Relaxed structures from a DFT study of ZrSi2 (Cmcm); C49 structure, axes c < a < b, in tension along [010]

They can include metastable forms, forms that only their symmetry keeps from distorting, and reference structures, such as a clean host or a free molecule. Many lattices were held, and may come from another functional.

The crystal (ZrSi2), relaxed in r2SCAN with its tensile strain held at 1% and its other strains free:
{"group": "Cmcm", "cell": {"a": 3.677, "b": 15.017, "c": 3.661}, "sites": [["Si", "4c", 0, 0.2502, 0.75], ["Si", "4c", 0, 0.449, 0.25], ["Zr", "4c", 0, 0.1064, 0.25]]}

The crystal (ZrSi2), relaxed in r2SCAN with its tensile strain held at 2.5% and its other strains free:
{"group": "Cmcm", "cell": {"a": 3.663, "b": 15.24, "c": 3.653}, "sites": [["Si", "4c", 0, 0.2502, 0.75], ["Si", "4c", 0, 0.4497, 0.25], ["Zr", "4c", 0, 0.1071, 0.25]]}

The crystal (ZrSi2), relaxed in r2SCAN with its tensile strain held at 5% and its other strains free:
{"group": "Cmcm", "cell": {"a": 3.641, "b": 15.612, "c": 3.64}, "sites": [["Si", "4c", 0, 0.2503, 0.25], ["Si", "4c", 0, 0.4508, 0.75], ["Zr", "4c", 0, 0.1082, 0.75]]}

The crystal (ZrSi2), relaxed in r2SCAN with its tensile strain held at 7.5% and its other strains free:
{"group": "Cmcm", "cell": {"a": 3.621, "b": 15.984, "c": 3.625}, "sites": [["Si", "4c", 0, 0.2503, 0.75], ["Si", "4c", 0, 0.4517, 0.25], ["Zr", "4c", 0, 0.1094, 0.25]]}

The crystal (ZrSi2), relaxed in r2SCAN with its tensile strain held at 10% and its other strains free:
{"group": "Cmcm", "cell": {"a": 3.601, "b": 16.356, "c": 3.61}, "sites": [["Si", "4c", 0, 0.2503, 0.75], ["Si", "4c", 0, 0.4526, 0.25], ["Zr", "4c", 0, 0.1107, 0.25]]}

The crystal (ZrSi2), relaxed in r2SCAN with its tensile strain held at 12.5% and its other strains free:
{"group": "Cmcm", "cell": {"a": 3.588, "b": 16.727, "c": 3.592}, "sites": [["Si", "4c", 0, 0.2504, 0.75], ["Si", "4c", 0, 0.4532, 0.25], ["Zr", "4c", 0, 0.1119, 0.25]]}

The crystal (ZrSi2), relaxed in r2SCAN with its tensile strain held at 15% and its other strains free:
{"group": "Cmcm", "cell": {"a": 3.574, "b": 17.099, "c": 3.574}, "sites": [["Si", "4c", 0, 0.2505, 0.75], ["Si", "4c", 0, 0.4538, 0.25], ["Zr", "4c", 0, 0.1135, 0.25]]}

The crystal (ZrSi2), relaxed in r2SCAN with its tensile strain held at 17.5% and its other strains free:
{"group": "Cmcm", "cell": {"a": 3.559, "b": 17.471, "c": 3.552}, "sites": [["Si", "4c", 0, 0.2506, 0.25], ["Si", "4c", 0, 0.4545, 0.75], ["Zr", "4c", 0, 0.1158, 0.75]]}

The crystal (ZrSi2), relaxed in r2SCAN with its tensile strain held at 22.5% and its other strains free:
{"group": "Cmcm", "cell": {"a": 3.518, "b": 18.214, "c": 3.501}, "sites": [["Si", "4c", 0, 0.2505, 0.75], ["Si", "4c", 0, 0.4562, 0.25], ["Zr", "4c", 0, 0.1228, 0.25]]}

The crystal (ZrSi2), relaxed in r2SCAN with its tensile strain held at 20% and its other strains free:
{"group": "Cmcm", "cell": {"a": 3.544, "b": 17.842, "c": 3.525}, "sites": [["Si", "4c", 0, 0.2506, 0.25], ["Si", "4c", 0, 0.4553, 0.75], ["Zr", "4c", 0, 0.1192, 0.75]]}

The crystal (ZrSi2), relaxed in PBEsol with its tensile strain held at 1% and its other strains free:
{"group": "Cmcm", "cell": {"a": 3.665, "b": 14.718, "c": 3.654}, "sites": [["Si", "4c", 0, 0.2501, 0.25], ["Si", "4c", 0, 0.4466, 0.75], ["Zr", "4c", 0, 0.1052, 0.75]]}

The crystal (ZrSi2), relaxed in PBEsol with its tensile strain held at 2.5% and its other strains free:
{"group": "Cmcm", "cell": {"a": 3.65, "b": 14.937, "c": 3.646}, "sites": [["Si", "4c", 0, 0.2501, 0.75], ["Si", "4c", 0, 0.4475, 0.25], ["Zr", "4c", 0, 0.1059, 0.25]]}

The crystal (ZrSi2), relaxed in PBEsol with its tensile strain held at 5% and its other strains free:
{"group": "Cmcm", "cell": {"a": 3.627, "b": 15.301, "c": 3.633}, "sites": [["Si", "4c", 0, 0.2501, 0.25], ["Si", "4c", 0, 0.4488, 0.75], ["Zr", "4c", 0, 0.107, 0.75]]}

The crystal (ZrSi2), relaxed in PBEsol with its tensile strain held at 7.5% and its other strains free:
{"group": "Cmcm", "cell": {"a": 3.604, "b": 15.666, "c": 3.621}, "sites": [["Si", "4c", 0, 0.2501, 0.75], ["Si", "4c", 0, 0.4499, 0.25], ["Zr", "4c", 0, 0.108, 0.25]]}

The crystal (ZrSi2), relaxed in PBEsol with its tensile strain held at 10% and its other strains free:
{"group": "Cmcm", "cell": {"a": 3.581, "b": 16.03, "c": 3.608}, "sites": [["Si", "4c", 0, 0.2501, 0.75], ["Si", "4c", 0, 0.4509, 0.25], ["Zr", "4c", 0, 0.1093, 0.25]]}

The crystal (ZrSi2), relaxed in PBEsol with its tensile strain held at 12.5% and its other strains free:
{"group": "Cmcm", "cell": {"a": 3.565, "b": 16.394, "c": 3.59}, "sites": [["Si", "4c", 0, 0.2502, 0.25], ["Si", "4c", 0, 0.4517, 0.75], ["Zr", "4c", 0, 0.1106, 0.75]]}

The crystal (ZrSi2), relaxed in PBEsol with its tensile strain held at 15% and its other strains free:
{"group": "Cmcm", "cell": {"a": 3.547, "b": 16.758, "c": 3.575}, "sites": [["Si", "4c", 0, 0.2503, 0.75], ["Si", "4c", 0, 0.4524, 0.25], ["Zr", "4c", 0, 0.1118, 0.25]]}

The crystal (ZrSi2), relaxed in PBEsol with its tensile strain held at 17.5% and its other strains free:
{"group": "Cmcm", "cell": {"a": 3.53, "b": 17.123, "c": 3.56}, "sites": [["Si", "4c", 0, 0.2504, 0.75], ["Si", "4c", 0, 0.4532, 0.25], ["Zr", "4c", 0, 0.1133, 0.25]]}

The crystal (ZrSi2), relaxed in PBEsol with its tensile strain held at 20% and its other strains free:
{"group": "Cmcm", "cell": {"a": 3.512, "b": 17.487, "c": 3.539}, "sites": [["Si", "4c", 0, 0.2505, 0.75], ["Si", "4c", 0, 0.4538, 0.25], ["Zr", "4c", 0, 0.1156, 0.25]]}

The crystal (ZrSi2), relaxed in PBEsol with its tensile strain held at 22.5% and its other strains free:
{"group": "Cmcm", "cell": {"a": 3.498, "b": 17.851, "c": 3.51}, "sites": [["Si", "4c", 0, 0.2507, 0.75], ["Si", "4c", 0, 0.4544, 0.25], ["Zr", "4c", 0, 0.1189, 0.25]]}

The crystal (ZrSi2), relaxed in PBEsol with its tensile strain held at 25% and its other strains free:
{"group": "Cmcm", "cell": {"a": 3.466, "b": 18.216, "c": 3.48}, "sites": [["Si", "4c", 0, 0.2506, 0.75], ["Si", "4c", 0, 0.4553, 0.25], ["Zr", "4c", 0, 0.123, 0.25]]}

The crystal (ZrSi2), relaxed in PBEsol with its tensile strain held at 21.2% and its other strains free:
{"group": "Cmcm", "cell": {"a": 3.502, "b": 17.662, "c": 3.526}, "sites": [["Si", "4c", 0, 0.2506, 0.75], ["Si", "4c", 0, 0.4541, 0.25], ["Zr", "4c", 0, 0.1172, 0.25]]}

The crystal (ZrSi2), relaxed in RPBE with its tensile strain held at 1% and its other strains free:
{"group": "Cmcm", "cell": {"a": 3.711, "b": 15.042, "c": 3.69}, "sites": [["Si", "4c", 0, 0.2502, 0.75], ["Si", "4c", 0, 0.4478, 0.25], ["Zr", "4c", 0, 0.1061, 0.25]]}

The crystal (ZrSi2), relaxed in RPBE with its tensile strain held at 2.5% and its other strains free:
{"group": "Cmcm", "cell": {"a": 3.697, "b": 15.266, "c": 3.681}, "sites": [["Si", "4c", 0, 0.2502, 0.75], ["Si", "4c", 0, 0.4485, 0.25], ["Zr", "4c", 0, 0.1067, 0.25]]}

The crystal (ZrSi2), relaxed in RPBE with its tensile strain held at 5% and its other strains free:
{"group": "Cmcm", "cell": {"a": 3.674, "b": 15.638, "c": 3.668}, "sites": [["Si", "4c", 0, 0.2502, 0.75], ["Si", "4c", 0, 0.4497, 0.25], ["Zr", "4c", 0, 0.1078, 0.25]]}

The crystal (ZrSi2), relaxed in RPBE with its tensile strain held at 7.5% and its other strains free:
{"group": "Cmcm", "cell": {"a": 3.652, "b": 16.01, "c": 3.654}, "sites": [["Si", "4c", 0, 0.2502, 0.75], ["Si", "4c", 0, 0.4507, 0.25], ["Zr", "4c", 0, 0.109, 0.25]]}

The crystal (ZrSi2), relaxed in RPBE with its tensile strain held at 10% and its other strains free:
{"group": "Cmcm", "cell": {"a": 3.631, "b": 16.383, "c": 3.639}, "sites": [["Si", "4c", 0, 0.2503, 0.75], ["Si", "4c", 0, 0.4516, 0.25], ["Zr", "4c", 0, 0.1103, 0.25]]}

The crystal (ZrSi2), relaxed in RPBE with its tensile strain held at 12.5% and its other strains free:
{"group": "Cmcm", "cell": {"a": 3.616, "b": 16.755, "c": 3.622}, "sites": [["Si", "4c", 0, 0.2504, 0.75], ["Si", "4c", 0, 0.4524, 0.25], ["Zr", "4c", 0, 0.1115, 0.25]]}

The crystal (ZrSi2), relaxed in RPBE with its tensile strain held at 15% and its other strains free:
{"group": "Cmcm", "cell": {"a": 3.599, "b": 17.127, "c": 3.606}, "sites": [["Si", "4c", 0, 0.2504, 0.75], ["Si", "4c", 0, 0.453, 0.25], ["Zr", "4c", 0, 0.1129, 0.25]]}

The crystal (ZrSi2), relaxed in RPBE with its tensile strain held at 17.5% and its other strains free:
{"group": "Cmcm", "cell": {"a": 3.583, "b": 17.5, "c": 3.588}, "sites": [["Si", "4c", 0, 0.2505, 0.75], ["Si", "4c", 0, 0.4538, 0.25], ["Zr", "4c", 0, 0.1148, 0.25]]}

The crystal (ZrSi2), relaxed in RPBE with its tensile strain held at 22.5% and its other strains free:
{"group": "Cmcm", "cell": {"a": 3.545, "b": 18.245, "c": 3.532}, "sites": [["Si", "4c", 0, 0.2506, 0.75], ["Si", "4c", 0, 0.4554, 0.25], ["Zr", "4c", 0, 0.1216, 0.25]]}

The crystal (ZrSi2), relaxed in RPBE with its tensile strain held at 21.25% and its other strains free:
{"group": "Cmcm", "cell": {"a": 3.561, "b": 18.058, "c": 3.545}, "sites": [["Si", "4c", 0, 0.2507, 0.25], ["Si", "4c", 0, 0.4549, 0.75], ["Zr", "4c", 0, 0.1196, 0.75]]}

The crystal (ZrSi2), relaxed in RPBE with its tensile strain held at 20% and its other strains free:
{"group": "Cmcm", "cell": {"a": 3.568, "b": 17.872, "c": 3.56}, "sites": [["Si", "4c", 0, 0.0455, 0.75], ["Si", "4c", 0, 0.2493, 0.25], ["Zr", "4c", 0, 0.3821, 0.75]]}
